| Formula | Space group | Method | Result |
|---|---|---|---|
| tetragonal ordered Mg3In0.8Ga0.2 | No. 123 | DFT (r2SCAN) | nearest-neighbour Mg–Ga distance 3.04 Å; NN Mg–Mg separation 3.04 Å; nearest-neighbour Mg–In distance 3.14 Å |
| tetragonal Hf4FeZn | No. 124 | DFT (r2SCAN) | nearest-neighbour Hf–Fe distance 2.63 Å; NN Zn–Zn separation 2.79 Å |
| monoclinic Sr2Au6ZnGe | No. 12 | DFT (r2SCAN) | nearest-neighbour Au–Zn distance 2.58 Å; nearest-neighbour Au–Ge distance 2.61 Å; nearest-neighbour Sr–Au distance 3.20 Å |
| monoclinic ZrH2I2Br2 | No. 12 | r2SCAN+rVV10 | NN H–H separation 0.75 Å; nearest-neighbour Zr–Br distance 2.54 Å; nearest-neighbour Zr–I distance 2.92 Å |